| Crystal | Symmetry | System | Functional | Remark | ω_max(Γ) [1/cm] |
|---|---|---|---|---|---|
| WTi4 | C2/m, no. 12 | - | DFT-PBEsol | without LO-TO splitting | 229 |
| Mg3Cd3SSe5 | P3m1 | - | PET-OMat-S (machine-learned potential) | without LO-TO splitting | 350 |
| Ga4Al3N7 | R3m | - | PET-OMAD-S (machine-learned potential) | without LO-TO splitting | 755 |
| FeIn5 | I4/mcm, no. 140 | - | DFT-PBEsol | without LO-TO splitting | 203 |
| Pd3In2Sn3 | R-3m, no. 166 | - | DFT (LDA) | without LO-TO splitting | 242 |
| Ag2PdAuSn2 | P4/nmm, no. 129 | - | DFT-PBEsol | without LO-TO splitting | 186 |
| 2H-aluminum phosphide | - | - | DFT (LDA) | without LO-TO splitting | 438 |
| Fe4PdMn4 | I4/mmm, no. 139 | - | SevenNet-l3i5 (machine-learned potential) | without LO-TO splitting | 326 |
| Cu2NiSiSe4 | Pmn2_1, no. 31 | - | MACE-MPA-0 (machine-learned potential) | without LO-TO splitting | 344 |
| Rb2KHoF6 | I4/m, no. 87 | - | SevenNet-l3i5 (machine-learned potential) | without LO-TO splitting | 459 |
| Li7Ag2 | P-31m, no. 162 | - | DFT-PBEsol | without LO-TO splitting | 382 |
| Li2CaMgI6 | R3, no. 146 | - | SevenNet-l3i5 (machine-learned potential) | without LO-TO splitting | 230 |
| antiperovskite FeCo3N | - | - | DFT (LDA) | without LO-TO splitting | 682 |
| Hf2TaMn3 | R-3m | - | MACE-MPA-0 (machine-learned potential) | without LO-TO splitting | 254 |
| Hf2WCr2Mo | C2/m, no. 12 | - | MACE-MPA-0 (machine-learned potential) | without LO-TO splitting | 267 |
| Ti6C2O | P4_2/mnm, no. 136 | - | DFT-PBEsol | without LO-TO splitting | 703 |
| InGaAs2 | P3m1 | on the lattice of InGaSb2 | DFT-r2SCAN | without LO-TO splitting | 180 |
| Pd2P | Cmc2_1, no. 36 | - | MACE-MPA-0 (machine-learned potential) | without LO-TO splitting | 352 |
| Pd4Cu3Sn2 | C2/m, no. 12 | - | PET-OMat-S (machine-learned potential) | without LO-TO splitting | 192 |
| mercurous fluoride | I4/mmm, no. 139 | at 1.5 gigapascals | r²SCAN+D3(BJ) | without LO-TO splitting | 334 |
| Ti2MnPt2CuMg2 | P-4m2, no. 115 | - | DFT-r2SCAN | without LO-TO splitting | 354 |
| YAuSi | P63/mmc | - | DFT-PBEsol | without LO-TO splitting | 329 |
| Mg4Sc5Ni | P4/mmm, no. 123 | - | DFT-HSE06 | without LO-TO splitting | 266 |
| Ca2MgPt4Ge3 | P-4m2, no. 115 | - | PET-OMat-S (machine-learned potential) | without LO-TO splitting | 279 |